Simulation summary

## Tl2Pb3PaSe6 (C2/m)
r2SCAN+rVV10 results
Pa–Se nearest-neighbor distance: 2.87 Å
Pb–Se nearest-neighbor distance: 2.96 Å
Tl–Se nearest-neighbor distance: 3.17 Å

## CeIn2 (Imma)
r2SCAN results
distance between nearest indium atoms: 2.90 Å
Ce–In nearest-neighbor distance: 3.44 Å

## Sc2MoMn5B2 (P4/mbm)
r2SCAN results
Mn–B nearest-neighbor distance: 2.18 Å
Mo–Mn nearest-neighbor distance: 2.61 Å
Sc–B nearest-neighbor distance: 2.67 Å

## Bi2(O2)F6 (P21/c)
r2SCAN results
distance between nearest oxygen atoms: 1.20 Å
Bi–F nearest-neighbor distance: 2.15 Å

## SrAl2H8 (C2/m)
r2SCAN results
Al–H nearest-neighbor distance: 1.61 Å
Sr–H nearest-neighbor distance: 2.44 Å

## Ta5RhPt4 (P4/mmm)
r2SCAN results
Ta–Rh nearest-neighbor distance: 2.77 Å
distance between nearest platinum atoms: 2.81 Å
distance between nearest tantalum atoms: 2.81 Å

## C22H22Cl2CuN2O8S2 (P-1)
r2SCAN+rVV10 results
H–C nearest-neighbor distance: 1.08 Å
N–C nearest-neighbor distance: 1.32 Å
distance between nearest carbon atoms: 1.37 Å
O–Cl nearest-neighbor distance: 1.44 Å
C–S nearest-neighbor distance: 1.76 Å
N–Cu nearest-neighbor distance: 2.01 Å

## Fr2MnBr4 (P21/m)
r2SCAN+U+rVV10 results
Mn–Br nearest-neighbor distance: 2.49 Å
Fr–Br nearest-neighbor distance: 3.61 Å

## MnGa2Br6Cl2 (C2/m)
r2SCAN+U+rVV10 results
Ga–Cl nearest-neighbor distance: 2.22 Å
Ga–Br nearest-neighbor distance: 2.28 Å
Mn–Cl nearest-neighbor distance: 2.58 Å

## Sc3Fe2Ge3 (Cmcm)
r2SCAN results
Fe–Ge nearest-neighbor distance: 2.36 Å
Sc–Ge nearest-neighbor distance: 2.77 Å

## Mg2PdZn6 (C2/m)
r2SCAN results
distance between nearest zinc atoms: 2.52 Å
Pd–Zn nearest-neighbor distance: 2.57 Å
Mg–Pd nearest-neighbor distance: 2.93 Å

## Ti2VCu (P4/mmm)
r2SCAN results
Ti–Cu nearest-neighbor distance: 2.67 Å
Ti–V nearest-neighbor distance: 2.72 Å

## La2CoNiGe4 (Amm2)
r2SCAN results
Co–Ge nearest-neighbor distance: 2.34 Å
Ni–Ge nearest-neighbor distance: 2.35 Å
La–Ge nearest-neighbor distance: 3.19 Å

## YSc2AuC (P4/mmm)
r2SCAN results
Sc–C nearest-neighbor distance: 2.22 Å
Y–C nearest-neighbor distance: 2.47 Å
Y–Au nearest-neighbor distance: 3.14 Å

## TiTa6Nb2 (P-3m1)
r2SCAN results
distance between nearest tantalum atoms: 2.81 Å
distance between nearest niobium atoms: 2.83 Å
Ti–Ta nearest-neighbor distance: 2.84 Å

## Gd3YO6 (Cmc21)
r2SCAN results
Y–O nearest-neighbor distance: 2.15 Å
Gd–O nearest-neighbor distance: 2.27 Å

## natrochalcite-type NaCo2Mo2O10H3
r2SCAN+U results
O–H nearest-neighbor distance: 0.98 Å
Mo–O nearest-neighbor distance: 1.73 Å
Co–O nearest-neighbor distance: 2.09 Å
Na–O nearest-neighbor distance: 2.44 Å

## Ag2HgI3Br (Cm)
r2SCAN+rVV10 results
Ag–Br nearest-neighbor distance: 2.67 Å
Hg–Br nearest-neighbor distance: 2.77 Å
Hg–I nearest-neighbor distance: 2.79 Å

## Cs2BaPu2O7 (I4/mmm)
r2SCAN results
Pu–O nearest-neighbor distance: 1.96 Å
Ba–O nearest-neighbor distance: 2.94 Å
Cs–O nearest-neighbor distance: 3.12 Å

## KEuBeF6 (P21/m)
r2SCAN results
Be–F nearest-neighbor distance: 1.53 Å
Eu–F nearest-neighbor distance: 2.30 Å
K–F nearest-neighbor distance: 2.75 Å

## LaIr4Se8 (R-3m)
r2SCAN results
Ir–Se nearest-neighbor distance: 2.46 Å
La–Se nearest-neighbor distance: 2.92 Å

## Y3BC3 (P4/mmm)
r2SCAN results
B–C nearest-neighbor distance: 1.46 Å
Y–C nearest-neighbor distance: 2.35 Å

## VFe3Pt4 (Pmma)
r2SCAN results
Fe–Pt nearest-neighbor distance: 2.66 Å
V–Pt nearest-neighbor distance: 2.68 Å

## Ba2Zn4In3Sn (P-4m2)
r2SCAN results
Zn–In nearest-neighbor distance: 2.73 Å
Zn–Sn nearest-neighbor distance: 2.84 Å
Ba–Zn nearest-neighbor distance: 3.60 Å

## Ho5Ir3 (P63/mcm)
r2SCAN results
Ho–Ir nearest-neighbor distance: 2.82 Å

## Ba2YCu2F11 (P32)
r2SCAN results
Cu–F nearest-neighbor distance: 1.86 Å
Y–F nearest-neighbor distance: 2.14 Å
Ba–F nearest-neighbor distance: 2.59 Å

## LaInGe2 (P42mc)
r2SCAN results
distance between nearest germanium atoms: 2.78 Å
In–Ge nearest-neighbor distance: 2.90 Å
La–Ge nearest-neighbor distance: 3.17 Å

## NpSn2F8 (C2/m)
r2SCAN+rVV10 results
Sn–F nearest-neighbor distance: 2.13 Å
Np–F nearest-neighbor distance: 2.15 Å

## MnFe2 (C2/m)
r2SCAN results
distance between nearest iron atoms: 2.46 Å
distance between nearest manganese atoms: 2.50 Å

## WMn2P12 (C2/c)
r2SCAN results
Mn–P nearest-neighbor distance: 2.18 Å
distance between nearest phosphorus atoms: 2.18 Å
W–P nearest-neighbor distance: 2.49 Å

## LaY2Pt2AgIn3 (Amm2)
r2SCAN results
Ag–In nearest-neighbor distance: 2.79 Å
Pt–In nearest-neighbor distance: 2.84 Å
Y–Pt nearest-neighbor distance: 3.03 Å
La–Pt nearest-neighbor distance: 3.08 Å

## Sc2CoSi3 (Cm)
r2SCAN results
Co–Si nearest-neighbor distance: 2.23 Å
Sc–Si nearest-neighbor distance: 2.72 Å